crystal  symmetry  functional  result
CuGe2SiAs4  Fmm2, #42  r2SCAN  electric field gradient Vzz at Cu -1.86 ×10²¹ V/m²; (Vxx − Vyy)/Vzz at the Cu site 0.39; modulus of the copper nuclear quadrupole coupling e²Qq/h 9.92 MHz; highest pure quadrupole resonance frequency of copper 5.08 MHz; electric field gradient Vzz at Ge -2.23 ×10²¹ V/m²; (Vxx − Vyy)/Vzz at the Ge site 0.20
ZnIn2Bi  P4/mmm, #123  r²SCAN+rVV10  6s orbital population per Bi atom (occupied states) 1.9; centre of gravity of the occupied Bi 6s states with respect to the Fermi energy -10.65 eV; 6p orbital population per Bi atom (occupied states) 3.0; centre of gravity of the occupied Bi 6p states with respect to the Fermi energy -2.89 eV
BaMgSiSe4  P21/m, #11  HSE06  calculated band gap Eg 2.48 eV
Ba2Sr5Ca3  C2/m, #12  r2SCAN  average QTAIM atomic volume of Ba 54.1 Å3; average QTAIM atomic volume of Sr 50.8 Å3; average QTAIM atomic volume of Ca 60.4 Å3
Cu3NiO(PO4)2  P21/c, #14  r²SCAN+U  shear modulus 59.3 GPa; E 153 GPa; transverse contraction ratio 0.29; ρ 4.76 g/cm³; bulk modulus of elasticity 123 GPa; elastic anisotropy (universal index) 0.21
Ba4PdTi2O10  Cmce, #64  r2SCAN  electron mass parallel to the c-axis 1.5 m_0; electron effective mass along [100] 3.5 m_0; electron mass parallel to the b-axis 10 m_0
La6Zn2C  P21/c, #14  r2SCAN  5d orbital population per La atom (occupied states) 2.3; centre of gravity of the occupied La 5d states with respect to the Fermi energy -1.30 eV; 4f orbital population per La atom (occupied states) 0.1; centre of gravity of the occupied La 4f states with respect to the Fermi energy -1.14 eV; 3d orbital population per Zn atom (occupied states) 9.9; centre of gravity of the occupied Zn 3d states with respect to the Fermi energy -7.13 eV
V6Mo5Ir  Immm, #71  r2SCAN  unscreened free-carrier plasma energy ħω_p 5.77 eV; lowest of the three principal unscreened plasma energies 5.54 eV; lowest-energy plasmon 11.30 eV; LSPR quality factor −ε′/ε″ (λ = 633 nm) 0.09; solar absorptivity of the opaque material 34 %; visible light transmittance of a 10 nm film 15 %
Co6AuP4  P-6m2, #187  r2SCAN  D(EF) 0.27 per eV per atom
Sc3Zn5  I4/mmm, #139  r2SCAN  reflectivity (450 nm) 51 %; reflectivity (550 nm) 49 %; reflectivity (633 nm) 49 %; reflectivity (650 nm) 49 %
ScGa3N4  Cm, #8  r2SCAN  2p orbital population per N atom (occupied states) 4.3; occupied N 2p band center relative to the valence band maximum -2.06 eV
Ti2IrSe6  C2/m, #12  r²SCAN+rVV10  imaginary dielectric function ε2 (interband only) at 3 eV 9.3; imaginary dielectric function ε2 (interband only) at 5 eV 7.4